transition-state theory on optB88-vdW//r²SCAN+rVV10 predicts that the reaction O-[C3H9Si]* + HfCp(NMe2)3 → O-Hf(C5H5)(NMe2)2* + [C3H9Si]NMe2 (HfCp(NMe2)3 = (cyclopentadienyl)tris(dimethylamido)hafnium) at a full inhibitor layer of (dimethylamino)trimethylsilane (bound by SiMe3(NMe2) + H* → SiC3H9* + C2H7N; 2.5 per nm²), less one molecule per cell, on a-HfO2 (6.7 OH/nm²) (1.19 nm² cell, gas at 10 Pa) (remark: not checked against measurements; from a constrained structure, not a true saddle; one patch of a glass that a learned potential made; the true top may be higher; with estimated vibrations) has a base-10 logarithm of the unimolecular rate constant from the adsorbed state in s⁻¹ at 250 °C of -9.8.

RPBE on rescaled rev-vdW-DF2 geometries predicts that a layer of atomic H on the Ru(0001) surface (10.5 H atoms/nm²) (remark: the same calculation in rev-vdW-DF2 missed its lab check on pure metals; metastable, as a structure with another adatom moved lies lower) has a mean adsorption energy per H atom (H taken from gaseous ½ H2, negative if exothermic) of -0.41 eV.

PBE0-D3(BJ)//ωB97X-D3(BJ) gives the gas-phase abstraction Ru(cymene)(chd) + H → Ru(cyclo[CH2CHCHCHCHCH])(cymene) + H2 (chd: 1,3-cyclohexadiene, cymene: p-cymene) (remark: the same calculation in ωB97M-V missed its lab check on transition metals' reaction enthalpies) a molar reaction enthalpy ΔrH at T = 298 K of -66.9 kJ/mol.

ωB97M-V//ωB97X-D3(BJ) predicts that the oxidative addition reaction Ir(acac)(CO)2 + H2 → IrH2(acac)(CO)2 in the gas phase (acac: acetylacetonate) has a κ_Eckart (highest TS, 100 °C) of 1.1, a κ_Eckart (highest TS, 200 °C) of 1, a κ_Eckart (highest TS, 300 °C) of 1 and a κ_Eckart (highest TS, 400 °C) of 1.

r2SCAN meta-GGA gives Ti on Ge's site next to a vacancy of Ge in rutile GeO2 [P42/mnm] (in the lowest form on its migration path) (remark: a rival form or path lies close; not checked against measurements) a lowest of the three principal elastic dipole components, charge -4, Fermi level pinned to the VBM (positive = lattice dilation) of 12.7 eV, an elastic dipole P_mid (intermediate eigenvalue, positive for outward expansion of the crystal), charge -4, EF = VBM of 21.4 eV and a P1 in the -4 charge state for EF = Ev (elastic dipole principal values ordered P1 ≥ P2 ≥ P3, positive for dilatation of the crystal) of 25.6 eV.

r2SCAN meta-GGA predicts that Al at the coincidence interface of Ru(0001) with Al-terminated α-Al2O3(0001) (substituting for Ru 1.0 Å from the interface plane, one solute atom per 0.76 nm², matched at 3:1 surface cells, rotated by 30°, Al2O3 strained by -1.6% and -1.6%) (remark: not checked against measurements; an idealized interface, with no sites tried inside the Al2O3; the cell's two interfaces act on each other across the thin layer) has an impurity segregation energy with respect to the substitutional position in bulk Ru (negative = attractive) of -0.67 eV.

B3LYP-D4/C-PCM with no outer waters predicts that [Mn(NH3)5(H2O)]2+ (solvent: water) (octahedral, sextet) has a highest normal-mode frequency (harmonic) of 3836 1/cm.

PBEsol ΔSCF on HSE06 geometries gives an O atom (bonded to 2 Si at 1.67 to 1.68 Å with an angle of 114°; 2.5 Å from the defect's centre; 2.0 Å into the amorphous Si3N4 from the interface) at a Si dangling bond (backed by three N) (charge -1; 2.5 Å into the amorphous Si3N4 from the interface) in a stack of SiO2 on the Si3N4 substrate in model 2 (remark: atoms' shifts narrowly missed their lab check; one small model of the interface) an O 1s CLS vs. the same atom with the defect absent of -1.19 eV, an O 1s core-level shift in the initial-state approximation, with respect to the same atom in the absence of the defect of -1.12 eV and a screening part of the defect-induced O 1s core-level shift (same atom, with vs. without the defect) of -0.07 eV.

r²SCAN+rVV10 gives antipolar orthorhombic (Pbca) ZrO2 with Ti on 6.25% of the cation sites (clamped to the polar phase's (001) plane at +1% biaxial strain, in its own lowest orientation, one quasi-random Zr30Ti2O64 cell) a volume per cation of 33.63 Å³ and an average in-plane normal stress, (σ1 + σ2)/2, tension positive of 3.8 GPa.

optB88-vdW//rev-vdW-DF2 gives CH3CHO adsorbed on the Co/Si termination of CoSi2(110) (remark: the same calculation in rev-vdW-DF2 missed its lab check on binding energies) a harmonic free energy of adsorption at 10 Pa and 200 °C of -0.45 eV, a harmonic free energy of adsorption at 10 Pa and 300 °C of -0.18 eV and a harmonic free energy of adsorption at 10 Pa and 400 °C of 0.09 eV.

HSE06 hybrid DFT gives an N dangling bond (backed by two Si) near the interface of Si3N4 on Si(001) (4.1 Å into the amorphous Si3N4 from interface 2, total charge 0, reaction: N• + H2 → N-H + H) (remark: one path at one site in one model; the start was held apart, and is no minimum; the H2 is bound to the site; the released atom ends up bonded, not free; a carrier stays in the bands, so the reacting atoms have another charge; not checked against measurements) an EFS − EIS of -0.89 eV.

HSE06 hybrid DFT gives a peroxy linkage formed by self-trapped holes (charge state +2) in an amorphous oxide of Ga and Zn in the atomic ratio 2:1 (on atoms within a few Å of an O site at the top of the valence band, originally bonded to Ga at 1.86 Å, Zn at 1.88 Å, Zn at 2.00 Å) (remark: a learned potential made the glass; not checked against measurements, and a related check on crystals missed; a single hole may be bound too weakly; one site in one model; includes a lasting rearrangement of the glass; a lower form of another sort isn't counted) a U_eff of -0.18 eV.